crystal	space group	system	theory	calculated Eg (direct) [eV]
cubic ZrRu2Si	Fm-3m	at 1.5 GPa	LDA	0.297
monoclinic ordered Cs2PtSTe0.5Se0.5	Cm	-	HSE	2.361